Computed values

Formula, Case, Method, Remark, Result
"NF3 on the 2×1 Si(100) surface, each dimer half NH2- and half H-terminated, with the NH2 ends all on one side of the row", "coverage 0.85 per nm², intact", RPBE-D3//r2SCAN+rVV10, "not checked against measurements; at best metastable, as a reacted form is lower in r2SCAN+rVV10", adsorption energy (negative if bound) -0.10 eV
wurtzite Al0.67Sc0.33N containing 16.7 at.% boron relative to total cations, "(0001) film at -1% biaxial strain, one quasi-random Al24Sc16B8N48 cell, uniform polarization reversal through the layered hexagonal structure", r2SCAN+rVV10, -, volume per cation site (at the transition state) 20.50 Å³; c/a ratio (at the transition state) 1.464; calculated band gap (at the transition state) 1.55 eV